First-principles data

compound; symmetry; system; theory; remark; result; lab value
Ge2 Hf1 O8 Si1; P2/m; -; DFT (PBEsol); -; "cell length a 4.444 Å; lattice parameter b 2.921 Å; c-axis lattice parameter 9.002 Å; mass per unit volume 6.818 g/cm3; average nearest-neighbor distance 1.871 Å; mean bond length at the Hf site for 6-fold coordination 2.038 Å"; -
Br2 Ni1; R-3m; two-dimensional crystal, 1 monolayer; PBE+D3(BJ); -; net magnetic moment μ 0.7 μ_B/atom; -
perovskite GdScO3(1 0 0) surface; -; 11.5 Å thick layer; HSE06 hybrid DFT; -; IP 6.7 eV; -
CoNi3Si8; Cmmm; neutral Si vacancy (next to 2 Co, 2 Ni and 6 Si), 24-atom cell, from the pure elements; DFT-LDA; doubtful: it includes the strain energy of another functional's geometry; formation energy 1.9 eV; -
Ge1 S2 Se2 Sn1; -; substitutional gallium impurity at the germanium site in a sheet, 25% Ga substitution; r2SCAN meta-GGA; doubtful; electron work function 6.4 eV; -
Mo1 O9 W2; Cmmm; -; DFT (PBE); -; bulk modulus K 171 GPa; -
As1 Cu1 Si1 Zr1(1 0 0) surface; P4/nmm; 5.5 Å thick layer; DFT (PBE); -; density of states within about 0.2 eV of the Fermi energy 0.646 states/eV per atom; -
Hf1 Si4 Ti1(0 1 0) surface; Amm2; 3.6 Å thick layer; AM05; -; electron work function 4.1 eV; -
cubic BaTiO3; Pm-3m; Nb substituting for Ti, 1 in 8; DFT-LDA; -; "computed largest energy gap near the Fermi level 1.787 eV; computed HOMO-LUMO energy gap ΔEHL 0.000 eV"; undoped BaTiO3 (Pm-3m): band gap = 3.41 eV (thermal gap from high-temperature equilibrium conductivity (above 600 C), conductivity minimum vs PO2)
Al1 N2 Sc1(11-20) surface; P3m1; 8.3 Å thick layer; DFT (PBE); doubtful: it includes the strain energy of another functional's geometry; surface energy γ 1.5 J m-2; -
defect chalcopyrite ZnIn2Se4; -; neutral oxygen at an interstitial site, 35-atom supercell at -1% equibiaxial strain parallel to (001), pure elements as reservoirs; DFT (PBE); -; formation energy -0.1 eV; -
Al1 Ga1 La2 O6(1 0 0) surface; I4/m; 5.4 Å thick layer; revPBE+D3(BJ); -; computed direct gap Eg,dir 3.588 eV; -
Al2 Co1 Rh1; P4/mmm; -; PET-OMat-S (machine-learned potential); -; lowest q = 0 optical phonon frequency ν_opt (minus sign if imaginary) 163.8 cm-1; -
Ir1 Sb1 Te1(1 0 0) surface; Pca21; 9.6 Å thick layer; DFT (PBEsol); -; EA 4.7 eV; -
Mo1 Te4 W1; Cm; two-dimensional crystal, 4L; r²SCAN+rVV10; doubtful; EA 4.0 eV; -
Ga1 In1 Se2; P3m1; two-dimensional crystal, 1 monolayer; DFT-LDA; doubtful; IP 5.9 eV; -
O7 Sb2 Sn2; Fd-3m; -; SevenNet-0 (machine-learned potential); -; bulk modulus K 163 GPa; -
θ-TaN(11-20) surface; P-6m2; 10.3 Å thick layer; r²SCAN+SOC; doubtful: it includes the strain energy of another functional's geometry; surface energy γ 3.5 J m-2; -
Mg1 O2 Zn1; C2/m; neutral zinc vacancy, simulation box of 48 atoms; r2SCAN meta-GGA; -; largest single-site spin moment (m_max) 0.144 μ_B; -
AlBSb2; R3m; neutral B-on-Al antisite, 28-atom cell, from the pure elements; SCAN; doubtful: it includes the strain energy of another functional's geometry; formation energy 1.0 eV; -
As1 Mg3 Sb1; Pm; substitutional lithium impurity at the magnesium site (10-fold site), substitution level 1/18; DFT (PBE); -; "cell length a 4.316 Å; lattice parameter b 4.668 Å; c-axis lattice parameter 6.614 Å; doped-site bond distance d_avg, averaged over the 10 nearest neighbours 3.015 Å; ΔV_atom/V_atom -1.177 %"; -
Mn1 Ni2(1 1 0) surface; I4/mmm; 9.3 Å thick layer; DFT (PBE); -; net magnetic moment μ 1.6 μ_B/atom; -
Nb3V2N5; Amm2; (010) surface, 7.1 Å film; DFT (PBEsol); -; electron work function 4.1 eV; -
Br3 Sb1; C2/m; substitutional tellurium impurity at the bromine site (site 2 of 2), substitution level 1/24; PBE+D3(BJ); -; "computed largest energy gap near the Fermi level 1.795 eV; computed HOMO-LUMO energy gap ΔEHL 0.198 eV"; -
Si1 Ti1; -; (100)-oriented film, approximately 7 Å thick, with Zr on the outermost Ti sites; WC; -; density of states within about 0.2 eV of the Fermi energy 0.533 states/eV per atom; -
Pb6 S5 Se1(1 0 0) surface; C2/m; 6.4 Å thick layer; DFT (PBE); -; surface energy γ 0.5 J m-2; -
C15 ZrMo2; -; substitutional tantalum impurity at the zirconium site, substitution level 1/8; DFT-LDA; doubtful: it includes the strain energy of another functional's geometry; substitutional energy 0.6 eV; -
InGaP2; P3m1; Cd substituting for In (site 3 of 3), 1 in 9; DFT-LDA; doubtful; "net spin magnetisation per cell 0.000 μ_B; largest single-site spin moment (m_max) 0.000 μ_B"; -
Lu1 O3 Y1(11-20) surface; P3m1; 3.6 Å thick layer; DFT (PBE); -; IP 4.7 eV; -
Pt2 Si2 Ti1 Zr1; Pmn21; -; DFT-LDA; doubtful: it includes the strain energy of another functional's geometry; heat of formation -1.1 eV atom⁻¹; -
Cd4Te2SeS; P-42m; -; SevenNet-l3i5 (machine-learned potential); -; atomic volume 32 Å³ per atom; -
Ga1 In2 N4 Sc1; P3m1; substitutional cadmium impurity at the gallium site, substitution level 1/4; DFT (PBEsol); -; "cell length a 3.475 Å; c-axis lattice parameter 11.02 Å; doped-site bond distance d_avg, averaged over the 4 nearest neighbours 2.243 Å; ΔV_atom/V_atom 1.817 %"; -